Formula & System & Functional & Remark & Result \\
\hline
CH$_{3}$CH$_{2}$OH* → CH$_{3}$CHOH* + H*, Ir(111), 2.5 Me-amd nm⁻² precoverage & 1.61 nm² cell, Me-amd: N,N'-dimethylacetamidinate & rev-vdW-DF2 & this method missed its lab check on clean surfaces' barriers & reaction barrier measured from the adsorbed reactant 0.83 eV; reverse E$_{a}$ relative to isolated adsorbed products 0.83 eV \\
Rh(hfac)(CO)$_{2}$* → Rh(CF$_{3}$C(O)CC(CF$_{3}$)O)(CO)$_{2}$* + H* on Rh(111) + 2.5 CH$_{3}$/nm² & 1.57 nm² cell, hfac: hexafluoroacetylacetonate & RPBE//rev-vdW-DF2 & the search may have missed a lower arrangement of the layer & reaction barrier measured from the adsorbed reactant 1.09 eV; E$_{TS}$ − E(gas-phase reactant) 0.66 eV; TS energy shift, covered minus clean surface, gas-referenced -0.22 eV \\
reaction CoCp2* → Co(Cp)* + (Cp)* on Co/Si-terminated CoSi(100) precovered with 20.5 Co per nm² & in-plane cell area 1.56 nm² & rev-vdW-DF2 & this method missed its lab check on clean surfaces' barriers; it may split as it lands; the path may rise further; only an estimate, as no saddle converged & reaction barrier measured from the adsorbed reactant 0.91 eV \\
*SiF$_{2}$ → *SiF + *F over Pt(111) & - & rev-vdW-DF2 & this method missed its lab check; the top lies below the separated reactants or products & reaction barrier measured from the adsorbed reactant 1.63 eV; E$_{TS}$ − E(gas-phase reactant) -1.68 eV \\
cleavage reaction N$_{2}$H$_{4}$(a) → 2 NH$_{2}$(a) on the CO-covered Mo(110) facet (12.5 CO per square nanometre) & in-plane cell area 1.12 nm² & RPBE//rev-vdW-DF2 & the reactant is unbound in this method, so this means little & reaction barrier measured from the adsorbed reactant 1.30 eV \\
the reaction Al(Me-amd)(C2H5)2* → Al(C2H5)2* + Me-amd* on Al/Cu-terminated η2-CuAl(001) (axes b < c < a) & Me-amd: N,N'-dimethylacetamidinate & r2SCAN+rVV10//rev-vdW-DF2 & the same calculation in rev-vdW-DF2 missed its lab check & reaction barrier measured from the adsorbed reactant 0.14 eV; E$_{TS}$ − E(gas-phase reactant) -1.83 eV \\
hydrogen loss from adsorbed CH$_{3}$C(CH$_{2}$)NCHCH (CH$_{3}$C(CH$_{2}$)NCHCH* → CH$_{2}$C(CH$_{2}$)NCHCH* + H*) on the Ni/Si-terminated NiSi(010) slab with bulk axes b < a < c & - & RPBE//rev-vdW-DF2 & - & reaction barrier measured from the adsorbed reactant 0.97 eV \\
the reaction cyclo[CH(CH3)CH2CH2CH2CH2]* → cyclo[C(CH3)CH2CH2CH2CH2]* + H* on Sc/Si-terminated ScSi(010) (axes c < a < b) & - & optB88-vdW//rev-vdW-DF2 & the same calculation in rev-vdW-DF2 missed its lab check & reaction barrier measured from the adsorbed reactant 1.14 eV; E$_{TS}$ − E(gas-phase reactant) 0.39 eV \\
reaction W(CH$_{3}$)$_{6}$* → W(CH$_{2}$)(CH$_{3}$)$_{5}$* + H* on Si-terminated tetragonal WSi$_{2}$(112) precovered with 4.8 CH$_{3}$ per nm² & in-plane cell area 1.24 nm² & optB88-vdW//rev-vdW-DF2 & the same calculation in rev-vdW-DF2 missed its lab check on clean surfaces' barriers; a lower path, on which other bonds change too, may exist & reaction barrier measured from the adsorbed reactant 2.24 eV; E$_{TS}$ − E(gas-phase reactant) 1.74 eV \\
cleavage of one Al–N(CH$_{3}$)$_{2}$ bond in adsorbed Al(N(CH$_{3}$)$_{2}$)3 to give Al(N(CH$_{3}$)$_{2}$)2* + N(CH$_{3}$)$_{2}$* on the mixed-terminated (Al/Sc) Al$_{3}$Sc(111) slab precovered by 5.4 I atoms per nm² & in-plane cell area 2.03 nm² & optB88-vdW//rev-vdW-DF2 & the same calculation in rev-vdW-DF2 missed its lab check on clean surfaces' barriers; the surface itself rearranges & reaction barrier measured from the adsorbed reactant 1.03 eV \\
reaction HfHCpCl* → HfH(Cp)* + Cl* on Hf/N-terminated HfN(100) & - & RPBE//rev-vdW-DF2 & - & reaction barrier measured from the adsorbed reactant 0.89 eV \\
reaction Si2H6* → 2 SiH3* on Si-terminated tetragonal MoSi2(112) precovered with 3.6 (Cp) per nm² & in-plane cell area 1.65 nm² & r2SCAN+rVV10//rev-vdW-DF2 & the same calculation in rev-vdW-DF2 missed its lab check on clean surfaces' barriers; the barrier may be too high, as the path starts above the reactants' lowest state; the layer rearranges into a higher form than its reference, and a lower one may exist; the search may have missed a lower arrangement of the layer & reaction barrier measured from the adsorbed reactant 1.58 eV; E$_{TS}$ − E(gas-phase reactant) 1.25 eV \\
cleavage of Co(CH$_{2}$CHCH$_{2}$)(CO)$_{3}$* into Co(CH$_{2}$CHCH)(CO)$_{3}$* + H* on a CoSi$_{2}$(111) slab terminated by Si and pre-covered by 2.7 N(CH$_{3}$)$_{2}$ per nm² & in-plane cell area 1.49 nm² & RPBE//rev-vdW-DF2 & the reactant is unbound in this method, so this means little & reaction barrier measured from the adsorbed reactant 1.04 eV \\
reaction Al(CH$_{3}$CH(CH$_{2}$)CH$_{3}$)2(Cp)* → Al(CH$_{3}$CH(CH$_{2}$)CH$_{3}$)2* + (Cp)* on Al-terminated Ni$_{2}$Al$_{3}$(10$\bar{1}$1) & - & RPBE//rev-vdW-DF2 & an adsorbate's ring lies on the surface, and has nearly left its metal & reaction barrier measured from the adsorbed reactant 0.06 eV \\
the reaction CH3F* → CH3* + F* on Al/Cu-terminated θ-CuAl2(101) & - & RPBE//rev-vdW-DF2 & - & reaction barrier measured from the adsorbed reactant 0.50 eV; E$_{TS}$ − E(gas-phase reactant) 0.56 eV \\
the reaction Ru(CH2CHCHCH2)(PhEt)* → Ru(CH2CHCCH2)(PhEt)* + H* on Ru(10-15) precovered with 1.2 PhEt per nm² & 1.69 nm² cell, PhEt: ethylbenzene & r2SCAN+rVV10//rev-vdW-DF2 & the same calculation in rev-vdW-DF2 missed its lab check on clean surfaces' barriers; an adsorbate's ring lies on the surface, and has nearly left its metal & reaction barrier measured from the adsorbed reactant 0.66 eV \\
surface reaction SiH$_{3}$CH$_{3}$(a) → CH$_{3}$(a) + SiH$_{3}$(a) on Si-terminated NbSi$_{2}$(10$\bar{1}$2) with I preadsorbed at 5.2 atoms nm⁻² & in-plane cell area 1.53 nm² & r2SCAN+rVV10//rev-vdW-DF2 & the same calculation in rev-vdW-DF2 missed its lab check on clean surfaces' barriers; the surface itself rearranges; an adsorbed state may be short-lived; the layer rearranges into a higher form than its reference, and a lower one may exist; a lower path, on which other bonds change too, may exist & reaction barrier measured from the adsorbed reactant 1.93 eV \\
reaction Ru(Me-amd)2(CO)2* → Ru(Me-amd)2(CO)* + CO* on Al-terminated RuAl(100) precovered with 4.3 C2H5 per nm² & 1.61 nm² cell, Me-amd: N,N'-dimethylacetamidinate & RPBE//rev-vdW-DF2 & the reactant is unbound in this method, so this means little & reaction barrier measured from the adsorbed reactant 4.66 eV \\
the reaction AlClF* → AlCl* + F* on Al-terminated NiAl(100) & - & r2SCAN+rVV10//rev-vdW-DF2 & the same calculation in rev-vdW-DF2 missed its lab check & reaction barrier measured from the adsorbed reactant 0.52 eV \\
surface reaction CH$_{3}$CHCH* → CH$_{3}$CCH* + H* on aluminum-terminated D023-ZrAl$_{3}$(110) & - & r2SCAN+rVV10//rev-vdW-DF2 & the same calculation in rev-vdW-DF2 missed its lab check & reaction barrier measured from the adsorbed reactant 0.96 eV \\